First-principles data

We ran RPBE//PBE0-D3(BJ) on the gas-phase reaction Al(acac)I2 → Al(CH3)I2 + CH3C(O)CHCO (acac: acetylacetonate) (remark: not checked against measurements) and found that its enthalpy change for the reaction at 298 K is 270.8 kJ/mol. When the gas-phase reaction Cu(hfac) + H2O → Cu(OH) + Hhfac (hfac: hexafluoroacetylacetonato) is calculated with ωB97M(2)//PBE0-D3(BJ) (remark: not checked against measurements), the ΔH(298 K) of reaction is 139.1 kJ/mol. We ran optB88-vdW//PBE0-D3(BJ) on the gas-phase reaction Sc(Me-amd)Cp2 → Sc(CH3NC(CH2)NCH3)Cp + CpH (Me-amd: N,N'-dimethylacetamidinate) (remark: not checked against measurements) and found that its enthalpy change for the reaction at 298 K is 287.4 kJ/mol. We ran PBE0-D3(BJ)//ωB97X-D3(BJ) on the gas-phase protolysis Ru(EtCp)2 + CH3OH → Ru(CH3O)(EtCp) + EtCpH (EtCpH: 1-ethylcyclopentadiene) (remark: the same calculation in ωB97M-V missed its lab check on transition metals' reaction enthalpies) and found that its molar reaction enthalpy ΔrH at T = 298 K is 255.1 kJ/mol. We ran r²SCAN-D4//PBE0-D3(BJ) on the gas-phase reaction Al(CH3)F2 → AlF2 + CH3 (remark: not checked against measurements) and found that its enthalpy change for the reaction at 298 K is 330.1 kJ/mol. When the gas-phase abstraction Ru(C2H5)Cp(CO)2 + CH3 → Ru(C2H4)Cp(CO)2 + CH4 is calculated with r²SCAN-D4//ωB97X-D3(BJ) (remark: the same calculation in ωB97M-V missed its lab check on transition metals' reaction enthalpies), the molar reaction enthalpy ΔrH at T = 298 K is -60.5 kJ/mol. When the vapor-phase reaction between the acetylacetonato complex Rh(acac) and CH4 yielding RhH(acac)(CH3) (acac: acetylacetonate) is calculated with ωB97M-V//ωB97X-D3(BJ) (remark: this method missed its lab check on transition metals' reaction enthalpies; a ground state's spin is unsure), the molar reaction enthalpy ΔrH at T = 298 K is -21.4 kJ/mol, the ΔG_rxn (100 °C, 1 bar) is 32.1 kJ/mol, the ΔG_rxn (200 °C, 1 bar) is 46.4 kJ/mol, the ΔG_rxn (300 °C, 1 bar) is 60.5 kJ/mol and the ΔG_rxn (400 °C, 1 bar) is 74.3 kJ/mol. When the gas-phase reaction BiH2(iBu) → BiH + isobutane is calculated with ωB97M(2)//PBE0-D3(BJ) (remark: not checked against measurements; spin-orbit coupling is treated only roughly), the ΔH(298 K) of reaction is -23.4 kJ/mol.